Simulation summary

[M11] Li2CaMgBr4Cl2 in P1, +2% uniaxial strain along [010]: calculated direct band gap = 10.59 eV
[DFT-HSE06] Sr3STe2 in I4/mmm: effective mass of electrons = 0.35 m0
[PET-OMAD-S (machine-learned potential)] orthorhombic Cd₃BeSeTe₃ in Pmm2, constrained to the Hg₃BeSeTe₃ lattice: minimum optical phonon frequency ω_min at the Γ point (imaginary modes negative) = 36.09 cm⁻¹
[DFT-HSE06] PdPtSi2 in Pmn21: calculated energy band gap = 0.00 eV
[r²SCAN50] CdP2 in Pna21, -1.5% uniaxial strain along [010]: calculated energy band gap = 4.24 eV [expt.: unstrained CdP2 (phase not stated): band gap = 1.93 eV (approximate)]
[DFT-HSE06] tetragonal ErNbSi in P4/nmm: calculated energy band gap = 0.00 eV
[SCAN] tetragonal Sc₄PS₄ in I4/m: density of states within about 0.2 eV of the Fermi energy = 0.278 states/eV per atom
[r²SCAN+rVV10] monoclinic TiMoS₃Se in Cm, constrained to the TiZrS₃Se lattice: density of states within about 0.2 eV of the Fermi energy = 0.302 states/eV per atom, electron spin polarization in an energy window around E_F = 98.84 %, maximum local spin moment = 1.548 μB
[rigid-ion Morse (force field)] tetragonal MgZn₂O₃ in I4/mmm, +1.6% equibiaxial strain in (001): average volume per atom = 9.4 Å³ per atom
[HSE12s+SOC] hexagonal BaLiSi in P6₃/mmc (remark: doubtful: it relaxed to a cell whose proportions differ from the given one's by over 8%): average volume per atom = 28.5 Å³ per atom
[DFT-PBEsol] orthorhombic ScGeNO₂ in Imma: effective mass of electrons = 0.93 m0
[PBEsol+D3(BJ)] tetragonal RbP₃ in I4/mcm: calculated energy band gap = 1.41 eV